First-principles data

| formula | symmetry | system | functional | remark | γ$_{surf}$ [J/m2] |
|---|---|---|---|---|---|
| (11$\bar{2}$0)-oriented Ti$_{4}$AlSnC$_{2}$ surface | P$\bar{6}$m2 | thickness t = 6.2 Å | HSE06 | doubtful: it includes the strain energy of another functional's geometry | 2.42 |
| (11$\bar{2}$0)-oriented RbNaTeBr$_{6}$ surface | P312 | thickness t = 11.0 Å | PBEsol | - | 0.23 |
| (100)-oriented SrMgZnGa$_{2}$ surface | I$\bar{4}$m2 | thickness t = 4.4 Å | r²SCAN+D3(BJ)-ATM | - | 0.97 |
| (100)-oriented SrAg$_{2}$SbAs surface | P4/nmm | thickness t = 4.6 Å | HISS | doubtful: it includes the strain energy of another functional's geometry | 0.59 |
| (010)-oriented Ga$_{2}$AlP$_{3}$ surface | Cc | thickness t = 5.8 Å | vdW-DF-cx | doubtful: it includes the strain energy of another functional's geometry | 1.12 |
| (010)-oriented LaYSc$_{2}$O$_{6}$ surface | Pmn2$_{1}$ | thickness t = 11.5 Å | r²SCAN+D3(BJ)-ATM | - | 1.46 |
| Sr2NF | Fd-3m | (001) surface, 13.2 Å film | vdW-DF2 | doubtful: it includes the strain energy of another functional's geometry | 0.53 |
| (100)-oriented SrRh$_{2}$Sn$_{2}$ surface | I4/mmm | thickness t = 4.4 Å | PBEsol | - | 1.11 |
| TiMoC | I41md | (110) surface, 7.5 Å film | LDA | doubtful: it includes the strain energy of another functional's geometry | 3.16 |
| (100)-oriented BaFeP surface | P4/nmm | thickness t = 5.7 Å | r2SCAN | - | 0.78 |
| (11$\bar{2}$0)-oriented LaInAl surface | P$\bar{6}$m2 | thickness t = 9.5 Å | PET-OMat-S (machine-learned potential) | - | 0.87 |
| (100)-oriented La$_{3}$Cu$_{2}$Sn$_{2}$ surface | Immm | thickness t = 10.9 Å | LDA | doubtful: it includes the strain energy of another functional's geometry | 1.20 |